DFT results

HSE06 on r2SCAN geometries gives an In atom (neighbours O at 2.10, 2.10, 2.19, 2.21, 2.22 and 2.35 Å; nearest metal In at 3.23 Å; 4.65 Å from the defect) at an O vacancy with one H 2.4 Å away (charge 0; as H on metal; the missing O was bonded to 2 In and 1 Zn; the metals nearest to the vacant site are In at 1.9 Å, In at 2.3 Å, Zn at 2.4 Å, In at 3.2 Å and Zn at 3.3 Å) in low-density amorphous InGaZnO4 (5.53 g/cm³) (remark: a learned potential made the glass; this form is never the stable one in HSE06) an integrated s spin density within the atom's PAW sphere of 0.003 electrons, a p-projected spin density integrated over the atomic PAW sphere of 0.000 electrons and a d contribution to the atomic spin moment inside the PAW sphere of 0.001 electrons.